DFT results

* θ-aluminium oxide, H_i-F_O associate, charge -1, spin 1/2, on the O site with 3 Al at a mean 1.83 Å, about C1 symmetry, nucleus: Al with 3 O at 1.76 to 1.80 Å and 1 F at 1.93 Å, with the most spin: DD-PBE0 on HSE06 geometries (remark: this charge is never the stable one) e²qQ/h of ²⁷Al 12.1 MHz, local spin population from Voronoi analysis 0.339 electrons
* wurtzite aluminum nitride [P63mc], Y_Al-Ca_Al associate, charge +1, spin 1, about Cs symmetry, nucleus: Al with 4 N at 1.86 to 1.90 Å, 1.9 Å from the atom with the most spin, mean of 2 alike: r²SCAN on HSE06 geometries e²qQ/h of ²⁷Al 5.90 MHz, local spin population from Voronoi analysis -0.006 electrons